DFT results

DFT-r2SCAN run on Mg2Rh in P-3m1 finished: mass density = 5.143 g/cm^3, average nearest-neighbor distance ⟨d_NN⟩ = 2.705 angstrom, lattice parameter a = 4.497 angstrom, length of lattice vector c = 5.586 angstrom, average Rh-site bond length (11 nearest neighbors) = 2.849 angstrom
PET-OMat-S (machine-learned potential) run on orthorhombic Cd₂SSe in Pmn2₁ finished: ΔH_f = -0.63 eV atom⁻¹
r²SCAN+rVV10 run on triclinic W₃MoS₄Se₄ in P1 finished: cell volume per atom = 19.4 Å3/atom
DFT (LDA) run on cubic Co₄RhNb in F4̄3m finished: magnetic moment per atom = 0.61 μ_B/atom
AFQMC run on monoclinic SiC₃N₄ in Pm finished: cohesive energy (E_coh) = 5.565 eV atom⁻¹
MACE-MPA-0 (machine-learned potential) run on ZnNiSb in F-43m finished: ΔH_f = -0.23 eV atom⁻¹
DFT (LDA) run on Sc2TeS in R3m, +2% biaxial strain in the (11-20) plane finished: mean carrier speed at the Fermi energy = 2.861 10⁵ m/s, elastic strain energy = 9.071 meV/atom, mean in-plane stress σ_∥ (positive = tensile) = 3.772 GPa
DFT (LDA) run on cubic MoZnBa₂O₆ in Fm3̄m finished: cell volume per atom = 12.7 Å3/atom
MN15-L run on alpha-oxygen (O), at p = 6 GPa finished: calculated band gap = 1.15 eV
DFT-r2SCAN run on orthorhombic Cd₃MgS₂Se₂ in Fmm2 finished: orientationally averaged effective hole mass (harmonic average) = 0.415 mₑ
r²SCAN+D4 run on MgCd4O5 in I-4, -0.75% uniaxial strain along [001] finished: elastic strain energy = 0.074 meV/atom, axial stress under uniaxial loading (tensile positive) = -0.197 GPa
TM run on cubic AlFe₂Si in Fm3̄m finished: near-Fermi-level density of states (DOS, window half-width ≈ 0.4 eV) = 0.821 states/eV per atom
DFT-HSE06 run on Mo3W2Al in P4/mmm finished: near-Fermi-level density of states (DOS, window half-width ≈ 0.2 eV) = 0.797 states/eV per atom
DFT-r2SCAN run on monoclinic Ga₂Lu₂SiGe₃O₁₄ in C2/m (remark: doubtful: the cell and its end members may not have kept one structure) finished: ΔH_mix relative to Lu₄SiGe₃O₁₄ (R3̄m) and Ga₄SiGe₃O₁₄ (R3̄m) = -4.713 meV/atom
DFT-PBEsol run on Rb2ZnO2 in I4/mmm finished: elastic modulus C13 = 21.94 GPa, elastic modulus C33 = 74.75 GPa, elastic modulus C44 = 9.28 GPa, ν (Hill average) = 0.309, polycrystalline P-wave velocity = 3.414 km s⁻¹, isotropic aggregate V_S = 1.796 km s⁻¹
DFT-r2SCAN run on Cs3AuI2 in I4/mmm finished: mass density = 4.205 g/cm^3, average nearest-neighbor distance ⟨d_NN⟩ = 3.763 angstrom, lattice parameter a = 5.418 angstrom, length of lattice vector c = 22.86 angstrom, average Cs-site bond length (6 nearest neighbors) = 3.825 angstrom